{"formula": "FeMn₅Y₃", "sg": "No. 74", "xc": "DFT-r2SCAN", "remark": "the magnetic order is undecided", "magnetic moment [Bohr magnetons per atom]": 0.03}
{"formula": "IrMnSi", "sg": "No. 62", "xc": "DFT-PBE", "magnetic moment [Bohr magnetons per atom]": 0.00}
{"formula": "Cr₃NaO₆", "sg": "No. 15", "xc": "DFT-PBE", "magnetic moment [Bohr magnetons per atom]": 0.00}
{"formula": "CsScSe₃Sn", "sg": "No. 63", "xc": "r²SCAN+rVV10", "magnetic moment [Bohr magnetons per atom]": 0.00}
{"formula": "L12 Mn₃Rh", "sg": "No. 221", "xc": "DFT-r2SCAN", "magnetic moment [Bohr magnetons per atom]": 0.97}
{"formula": "imiterite (Ag2HgS2)", "sg": "P21/c", "xc": "DFT-PBE", "magnetic moment [Bohr magnetons per atom]": 0.00}
{"formula": "MnTa", "sg": "No. 129", "xc": "DFT-r2SCAN", "magnetic moment [Bohr magnetons per atom]": 0.00}
{"formula": "NiNbN2", "sg": "C2/m", "xc": "r²SCAN+rVV10", "remark": "the magnetic order is undecided", "magnetic moment [Bohr magnetons per atom]": 0.25}
{"formula": "anti-K2NiF4-type Ca₄OSb₂", "xc": "BEEF-vdW", "magnetic moment [Bohr magnetons per atom]": 0.00}
{"formula": "V2IrN", "sg": "P-6m2", "xc": "DFT-r2SCAN", "magnetic moment [Bohr magnetons per atom]": 0.00}
{"formula": "Nd₂S₅Sn", "sg": "No. 55", "xc": "DFT-PBE", "remark": "4f moments left out", "magnetic moment [Bohr magnetons per atom]": 0.00}
{"formula": "Sb₆Se₂Te₇", "sg": "No. 164", "xc": "r²SCAN+D4", "magnetic moment [Bohr magnetons per atom]": 0.00}
{"formula": "GaNi₆Tc", "sg": "No. 123", "xc": "DFT-r2SCAN", "magnetic moment [Bohr magnetons per atom]": 0.26}
{"formula": "SrCaSi", "sg": "Pnma", "xc": "r²SCAN+rVV10", "magnetic moment [Bohr magnetons per atom]": 0.00}
{"formula": "AgF₈Hg", "sg": "No. 2", "xc": "DFT-PBE", "magnetic moment [Bohr magnetons per atom]": 0.10}
{"formula": "AlLiS₂", "sg": "No. 19", "xc": "DFT-r2SCAN", "magnetic moment [Bohr magnetons per atom]": 0.00}